DFT results

Task: estimate the r²SCAN result for an N vacancy near the interface of SiO2 on the polar faces of Al0.25Ga0.75N (0.7 Å into the Al0.25Ga0.75N from interface 2, the N face, (000-1), of Al0.25Ga0.75N against SiO2, at a site bonded to 1 Al + 2 Ga + 1 Si) (remark: one site in one model; one charge is only metastable; the defect moves or rebonds away from this site; the same calculation in HSE06 missed its lab check).
Answer: energy of the +1/0 transition level relative to the valence-band edge of Al0.25Ga0.75N 2.99 eV and energy of the 0/-1 transition level relative to the valence-band edge of Al0.25Ga0.75N 3.33 eV

Task: estimate the HISS result for Ga on Si's site near the interface of Si3N4 on the polar faces of Al0.25Ga0.75N (1.9 Å into the amorphous Si3N4 from interface 1, the metal face, (0001), of Al0.25Ga0.75N against Si3N4, at a site bonded to 4 N) (remark: one site in one model; a metastable level in HSE06; the defect moves or rebonds away from this site; the same calculation in HSE06 missed its lab check).
Answer: energy of the 0/-1 transition level relative to the valence-band edge of Al0.25Ga0.75N 1.38 eV

Q: What does HISS give for the N_O substitutional defect near the Al2O3/Al0.25Ga0.75N(0001) interface (2.8 Å into amorphous Al2O3 from interface 1 (Ga face, (0001), of Al0.25Ga0.75N), site bonded to 4 Al) (remark: one site in one model; a metastable level in HSE06; includes a wider rearrangement of the stack; its depth differs with its charge; the same calculation in HSE06 missed its lab check)?
A: The energy of the +1/0 transition level relative to the valence-band edge of Al0.25Ga0.75N is 2.60 eV.